DFT results

According to r2SCAN meta-GGA, B$_2$SbAs (Cm) (+3% uniaxial strain along [100], other dimensions held) (remark: doubtful: two programs disagree under PBEsol) has a ΔE vs. the undeformed cell of 11.54 meV per atom.
According to r2SCAN meta-GGA, MoFe2B4 (Immm) (-1% biaxial strain in the (001) plane) has a theoretical energy band gap of 0.00 eV.
At the rev-vdW-DF2 level, W$_2$VSe$_4$Te$_2$ (P3m1) shows a net magnetic moment μ of 0.11 μ_B/atom.
At the DFT (PBEsol) level, MnAl$_2$Ge (Cmcm) (no spin) shows an average volume per atom of 14.3 Å^3/atom.
According to MACE-MPA-0 (machine-learned potential), Ta3VN5 (Cm) has an enthalpy of formation of -1.07 eV/atom.
At the DFT (PBEsol) level, PdGeS (Pca21) (+0.75% biaxial strain in the (010) plane) (remark: doubtful: the gap is so narrow that the bands may be crossed or inverted) shows a theoretical minimum direct band gap of 0.607 eV.
According to PBEsol+SOC, MoPt$_3$ (Pm$\bar{3}$m) (-0.75% biaxial strain in the (001) plane) has a net magnetic moment μ of 0.36 μ_B/atom.
According to PET-OMat-S (machine-learned potential), Y$_2$Pt$_{10}$Zn$_3$Ga (Amm2) (remark: without LO-TO splitting) has a top zone-centre optical mode of 215 cm-1.
At the DFT (PBEsol) level, Co2PtNi (Amm2) (-4.5% biaxial strain in the (100) plane) (remark: doubtful) shows an average in-plane normal stress (+ tensile, − compressive) of -27.53 GPa.
At the r2SCAN meta-GGA level, Al$_5$PtPd$_2$ (I4/mmm) shows an enthalpy of formation of -0.70 eV/atom.
According to r2SCAN meta-GGA, FeB-type manganese monoboride has a net magnetic moment μ of 1.04 μ_B/atom. Experiment gives it a saturation moment per atom of 0.96 μB (extrapolated to 0 K).
According to r2SCAN meta-GGA, Hf2Si3C5 (I-4m2) has an average volume per atom of 12.4 Å^3/atom.
According to revM06, tetrapotassium cadmium hexachloride (R$\bar{3}$c) (-1.5% biaxial strain in the (0001) plane) has a theoretical energy band gap of 6.95 eV.
At the DFT (PBEsol) level, LaCdPS (R$\bar{3}$m) (+3.6% shear strain between [0001] and [1-100]) shows a reciprocal of the direction-averaged inverse hole effective mass of 0.587 m_0, a ΔE vs. the undeformed cell of 3.018 meV per atom and a shear stress τ of 1.127 GPa.
At the HSE06 hybrid DFT level, CSi5 (R32) (-1% biaxial strain in the (0001) plane) shows a theoretical energy band gap of 0.78 eV.
At the DFT-LDA level, C6H12N2S4Sn (C2/c) (remark: doubtful: it relaxed to a cell whose proportions differ from the given one's by over 8%) shows an electron band mass of 1.65 m_0.
According to MACE-MPA-0 (machine-learned potential), In$_5$GaN$_3$Sb$_3$ (P3m1) (remark: without LO-TO splitting) has a top zone-centre optical mode of 606 cm-1.
At the PBEsol+DMFT level, W$_2$MnPtNi$_2$ (P4mm) (-0.8% biaxial strain in the (100) plane) shows a maximum PM-phase persistent d-shell moment of 2.581 μB and a max. instantaneous d moment of 3.043 μB.
According to r2SCAN meta-GGA, SrPb$_2$Hf$_3$O$_9$ (Cmmm) has an average volume per atom of 13.9 Å^3/atom.
According to DFT (PBEsol), Co4PtPdNi2 (Cmmm) (at 10 GPa) has a cell parameter a of 5.064 angstrom, a cell parameter along the b axis of 10.04 angstrom, a unit cell dimension c of 3.531 angstrom, a volumetric mass density of 12.11 g/cm^3, an average nearest-neighbor distance ⟨d$_{NN}$⟩ of 2.396 angstrom and an average of the 12 shortest interatomic distances from the Co site of 2.514 angstrom.
According to PET-OMat-S (machine-learned potential), ordered Cd$_{0.5}$Zn$_{0.5}$Se$_{0.75}$Te$_{0.25}$ (P3m1) has a second-order elastic constant C$_{44}$ of 16.28 GPa, a ν$_{VRH}$ of 0.326, a polycrystalline longitudinal elastic wave velocity v$_l$ of 3.588 km s⁻¹, a transverse elastic wave velocity in the polycrystal of 1.825 km s⁻¹ and a Θ$_D$ (elastic) of 200.0 K.
According to r2SCAN meta-GGA, L12 Fe$_3$Ge has a net magnetic moment μ of 1.96 μ_B/atom. Experimentally, Fe3Ge (Pm-3m) has a saturation moment per atom of 1.65 μB (cubic L1_2 (ε1), 0 K).
At the HSE06 hybrid DFT level, Au4Ag2Cd3 (C2/m) (-2.4% biaxial strain in the (010) plane) shows a theoretical energy band gap of 0.00 eV.
According to MACE-MPA-0 (machine-learned potential), MnCr$_2$SiSe$_6$ (R3) has an average volume per atom of 20.4 Å^3/atom.